Simulation summary

bare Ru(0001), C atom (bonded to 2 H, C and Si) of intact adsorbed Si(nPr)Cl3, coverage 0.99 per nm² by r2SCAN ΔSCF on r2SCAN+rVV10 geometries (remark: its lab check passed, but had no case like this; at best metastable, as a reacted form is lower) -> C 1s core-level binding energy (CLBE, Fermi-level reference, aligned to one measured peak) 284.59 eV
gas-phase reaction MoCl5 + SiH4 → MoHCl4 + SiH3Cl by ωB97M(2)//PBE0-D3(BJ) (remark: not checked against measurements) -> reaction enthalpy at 298 K -17.8 kJ mol⁻¹
gas-phase dissociative ionization e⁻ + Ru(allyl)2 → Ru(allyl) + allyl⁺ + 2 e⁻ by PBE0-D3(BJ)//ωB97X-D3(BJ) (remark: not checked against measurements; a ground state's spin is unsure) -> thermochemical onset at 0 K 11.25 eV
InGaZnO4 (amorphous, low density, 5.53 g/cm³), O atom (bonded to 2 Ga and 1 Zn; 3.51 Å from the defect) at an O vacancy (charge 0; the missing O was bonded to 2 Ga and 2 Zn; nearest metals Ga at 1.2 Å, Zn at 1.8 Å, Zn at 1.9 Å, Ga at 2.6 Å and Ga at 2.9 Å) by DFT (r2SCAN) (remark: not checked against measurements; a learned potential made the glass; with the core hole its sign may differ) -> initial-state chemical shift of the O 1s binding energy from its mean in the defect-free film 0.61 eV, O 1s BE shift (initial state only, same atom, defective minus pristine) 0.09 eV
Pd cluster of 4 atoms on the Si(111) surface, each top Si site bearing a single CH3, most favorable adsorption geometry found, cluster unreacted with the surface by r2SCAN+rVV10 (remark: this method missed its lab check; a much lower form may have been missed; rests on an intact structure that is metastable against reacting with the surface) -> average binding energy per atom of the supported cluster, free-atom reference (positive = bound) 2.20 eV, ΔE of fission into supported clusters of size 2 and 2 1.22 eV
Co(CO)3 + H2 → CoH2(CO)3 (gas phase, oxidative addition) by ωB97X-D3(BJ) (remark: a species has a lower, rearranged form; the path may end in a higher isomer of the product) -> entropy change of the reaction at 298 K and 1 bar -114.5 J/(mol K), reaction zero-point energy change ΔE_ZPE 13.1 kJ mol⁻¹
reaction Ir(CH2CHCHCH2)Cp(g) + 1/2 H2(g) → Ir(s) + CpH(g) + CH2CHCHCH2(g) by optB88-vdW//rev-vdW-DF2 (remark: this method missed its lab check, putting depositions too far uphill) -> ΔE_elec of reaction -0.72 eV, ΔG_rxn (200 °C, each gas at 1 bar) -1.28 eV, ΔG_rxn (300 °C, each gas at 1 bar) -1.40 eV, ΔG_rxn (400 °C, each gas at 1 bar) -1.52 eV
gaseous ZrCl2(OH), name: dichloro(hydroxo)zirconium by binary-encounter-Bethe (BEB) theory on Hartree-Fock orbitals with an ωB97M-V threshold (remark: not checked against measurements; Hartree-Fock's electronic state may differ from DFT's) -> electron collisional ionisation rate coefficient in a Maxwellian plasma with kT_e = 2 eV 4.3e-16 m³/s, electron collisional ionisation rate coefficient in a Maxwellian plasma with kT_e = 3 eV 2.9e-15 m³/s, electron collisional ionisation rate coefficient in a Maxwellian plasma with kT_e = 5 eV 1.7e-14 m³/s, electron collisional ionisation rate coefficient in a Maxwellian plasma with kT_e = 10 eV 8.7e-14 m³/s
4H-silicon carbide, Sc substituting for Si (Sc_Si), quasi-cubic Si site, spin moment 1 μB in charge state 0 and 0 μB in charge state -1 by hybrid DFT (HSE06) -> configuration-coordinate difference ΔQ between the q = 0 and q = -1 equilibrium geometries 1.08 amu^½ Å, maximum atomic displacement between charge states 0 and -1 0.14 Å
low quartz (silica), P substituting for O (P_O), total magnetization (μB): 1 for q = +2, 2 for q = +1, metastable minimum for q = +1 by hybrid DFT (HSE06) (remark: it has rearranged away from the named sites; one vibration describes it poorly; such values missed their lab check) -> Huang–Rhys factor in charge state +2, starting from the geometry of charge state +1 47, effective phonon energy ħΩ in charge state +2, along the +2/+1 configuration coordinate 33 meV, Huang–Rhys factor in charge state +1, starting from the geometry of charge state +2 200, effective phonon energy ħΩ in charge state +1, along the +2/+1 configuration coordinate 15 meV, photoluminescence linewidth at 0 K for recombination of a conduction-band electron with the defect in charge state +2 0.70 eV
Ga–O scission by HCl(aq) in a cluster model of In, Ga, Zn or Sn oxide such as IGZO or ITO (Ga(OH)2(H2O)–OIn(OH)2(H2O)), 1 M pre-complexed etchant, +3 explicit H2O, new metal-ligand bond forms first by LC-ωPBE-D3(BJ)/SMD//B3LYP-D4 (remark: this method missed its lab check; rough, as its top isn't a saddle; the metal has fewer neighbors than in many solids, so may react far more easily than its film; the metal may hold too few waters; ωB97M-V's barriers on metals are below measured ones; forms with a further bridge, which can be much lower, were left out) -> activation free energy at 25 °C (largest rise from the reactants or any earlier minimum) 31.1 kJ mol⁻¹, lg(k/s⁻¹) per bond from Eyring theory at 25 °C and c(preassociated etchant) = 1 mol/L 7.3
a-InGaZnO (In:Ga:Zn = 2:3:1), In atom (with a share of the trapped electrons; neighbours O at 2.12, 2.17, 2.33, 2.38 and 2.53 Å; nearest metal Zn at 2.70 Å; 2.52 Å from the defect) at interstitial H (charge -1; as a hydroxyl; nearest metals Ga at 2.3 Å, Ga at 2.4 Å, Ga at 2.5 Å, In at 2.5 Å and In at 2.8 Å) by DFT (r2SCAN) (remark: not checked against measurements; a learned potential made the glass; it may ionize in a larger cell; metals trap two of the electrons, and in HSE06 such forms are almost never as stable as charge +1; without the cell's charged background, about 0.2 eV higher per unit of positive charge; with the core hole its sign may differ) -> initial-state chemical shift of the In 1s binding energy from its mean in the defect-free film -0.24 eV, In 1s BE shift (initial state only, same atom, defective minus pristine) -0.16 eV
CH3CH2C adsorbed on Mo(110) by rev-vdW-DF2 -> Bader charge on the adsorbate (net) -0.88 e, ΔΦ upon adsorption (1 adsorbate per 1.12 nm²) -0.28 eV, highest harmonic wavenumber of the adsorbate 3008 cm-1
aqueous SiH3-Br + HF2⁻ reaction (Si-Br bond broken), 3 additional explicit water molecules, 1 M etchant, associative pathway, not the lowest path found by PBE0-D3(BJ)/SMD//B3LYP-D4 (remark: this method missed its lab check; rough, as a constrained structure stands in for a saddle) -> activation free energy at 25 °C (largest rise from the reactants or any earlier minimum) 35.4 kJ mol⁻¹
a-InGaZnO (In:Ga:Zn = 4:2:3), O atom (bonded to 2 In, 1 Ga and 1 Zn; 3.50 Å from the defect) at an O vacancy holding one H (charge -1; as H on metal; the missing O was bonded to 1 In, 1 Ga and 1 Zn; nearest metals Zn at 1.8 Å, In at 1.8 Å, In at 2.8 Å, In at 2.9 Å and Ga at 3.1 Å) by LAK on r2SCAN geometries (remark: such values missed their lab check; a learned potential made the glass; metals trap two of the electrons, and in HSE06 such forms are almost never as stable as charge +1) -> nuclear quadrupole coupling constant C_Q of ¹⁷O 3.05 MHz
fluorinated (-111) surface of monoclinic HfO2 with 18.3 F atoms per nm², Si atom (bonded to N and 3 C) of intact adsorbed SiMe3(NMe2), coverage = 0.76/nm2 by HSE06 ΔSCF on r2SCAN+rVV10 geometries (remark: not checked against measurements; the surface is metastable, as it has a lower form; a bond of the surface opens) -> binding-energy shift ΔEB of the Si 2p3/2 level from that of Si bound to N and 3 C in gaseous (CH3)3SiN(CH3)2 2.31 eV